DFT results

Compound & Case & Functional & Remark & ZPE correction [eV] \\
\hline
gaseous TePhCl⁻ & doublet, anion of: chloro(phenyl)tellurium & ωB97X-D3(BJ) & - & 2.480 \\
gaseous V(NHMe)4⁻ & triplet, anion of: tetrakis(methylamido)vanadium & ωB97X-D3(BJ) & - & 5.759 \\
gaseous ZrH(iPr)3 & name: hydridotriisopropylzirconium & ωB97X-D3(BJ) & - & 7.711 \\
gaseous BCl2(hmds)⁻ & doublet, anion of: (bis(trimethylsilyl)amino)dichloroborane & ωB97X-D3(BJ) & the ion is at best metastable & 6.400 \\
gaseous ZrPh(OMe)3⁺ & doublet, rearranged, cation of: trimethoxo(phenyl)zirconium & ωB97X-D3(BJ) & - & 5.865 \\
gaseous MgCl(NEtMe) & name: chloro(ethylmethylamido)magnesium & ωB97X-D3(BJ) & - & 3.033 \\
gaseous Cr(C6H6)(CO)2 & name: (benzene)dicarbonylchromium & ωB97X-D3(BJ) & a ground state's spin is unsure & 3.251 \\
gaseous PdF(hfac)⁻ & doublet, anion of: fluoro(hexafluoroacetylacetonato)palladium & ωB97X-D3(BJ) & - & 1.846 \\
gaseous Y(NMe2)2(OH)⁺ & doublet, cation of: bis(dimethylamido)(hydroxo)yttrium & ωB97X-D3(BJ) & - & 4.745 \\
gaseous Hf(NMe2)3(SMe)⁻ & doublet, anion of: tris(dimethylamido)(methanethiolato)hafnium & ωB97X-D3(BJ) & the ion is at best metastable & 7.642 \\
gaseous Nb(O)H(OiPr)2⁻ & doublet, anion of: hydridodiisopropoxooxoniobium & ωB97X-D3(BJ) & - & 5.552 \\
gaseous IrCp(CO)(thf)⁻ & doublet, in loosely held pieces, anion of: carbonyl(cyclopentadienyl)(tetrahydrofuran)iridium & ωB97X-D3(BJ) & - & 5.710 \\
gaseous YCl2(OSiMe3)⁻ & doublet, anion of: dichloro(trimethylsiloxo)yttrium & ωB97X-D3(BJ) & - & 3.183 \\
gaseous Ti(NMe2)3(SMe)⁺ & doublet, cation of: tris(dimethylamido)(methanethiolato)titanium & ωB97X-D3(BJ) & - & 7.783 \\
gaseous PH2(NiPr2)⁺ & doublet, cation of: (diisopropylamino)phosphine & ωB97X-D3(BJ) & the ion is at best metastable & 5.852 \\
gaseous TeH(hmds)⁺ & doublet, cation of: (bis(trimethylsilyl)amido)hydridotellurium & ωB97X-D3(BJ) & - & 6.483 \\
gaseous Ti(NEt2)4⁻ & doublet, anion of: tetrakis(diethylamido)titanium & ωB97X-D3(BJ) & - & 15.068 \\
gaseous YH(OiPr)2⁺ & doublet, rearranged, cation of: hydridodiisopropoxoyttrium & ωB97X-D3(BJ) & - & 5.679 \\
gaseous As(NH2)(OtBu)2⁺ & doublet, cation of: aminobis(tert-butoxy)arsine & ωB97X-D3(BJ) & - & 7.618 \\
gaseous YCl3(PMe3)⁺ & doublet, cation of: trichloro(trimethylphosphine)yttrium & ωB97X-D3(BJ) & - & 3.212 \\
gaseous Rh(iPr-amd)(C2H4)⁺ & doublet, cation of: (N,N'-diisopropylacetamidinato)(ethylene)rhodium & ωB97X-D3(BJ) & - & 8.191 \\
gaseous YPhCl2 & name: dichloro(phenyl)yttrium & ωB97X-D3(BJ) & - & 2.507 \\
gaseous La(NH2)(NEtMe)2⁺ & doublet, cation of: amidobis(ethylmethylamido)lanthanum & ωB97X-D3(BJ) & - & 6.599 \\
gaseous Cu(hfac)2 & name: bis(hexafluoroacetylacetonato)copper & ωB97X-D3(BJ) & - & 3.725 \\